First-principles data

added Sc atom in organosilicate glass (SiCOH), methyl-to-silicon ratio 2:3, charge +2, mean over cells' lowest sites; DFT-r2SCAN (remark: the glass is a bond-switching model); Bader charge of Sc 1.65 e; net spin moment 1 μB
one Sc atom on free-standing monolayer 1H-TaS2 with O in place of one S of the upper face, where it lands from below; rev-vdW-DF2; Bader charge of Sc 1.58 e; Hirshfeld moment of Sc 0.00 μB; net spin moment 0.0 μB; shortest Sc-S distance 2.33 Å; shortest Sc-Ta distance 3.23 Å
TaSi₂ in P6₂22, No. 180, vacancy-mediated Sc diffusion, on Ta's site, paired with a vacancy of Ta; DFT-r2SCAN; Bader charge of Sc (at the transition state) 1.37 e; magnetic moment of Sc (at the transition state) 0 μB; relaxation volume (at the transition state) 8.4 Å³; shortest Sc-Si distance (at the transition state) 2.60 Å; shortest Sc-Ta distance (at the transition state) 3.22 Å
monoclinic ZrO₂ in P2₁/c, No. 14, missing O atom complexed with Sc on the Zr site, charge -1, on the O site with 4 Zr at 2.15 to 2.27 Å, atom: Sc with 6 O at 2.05 to 2.30 Å, part of the defect; DFT-r2SCAN (remark: the vacancy's electrons may be shared out unevenly); Bader charge of Sc (ground state) 2.04 e
Ta₄N₅ in I4/m, No. 87, Sc on the Ta site; DFT-r2SCAN; Bader charge of Sc 1.81 e; magnetic moment of Sc 0 μB; relaxation volume 1.9 Å³; shortest Sc-N distance 2.14 Å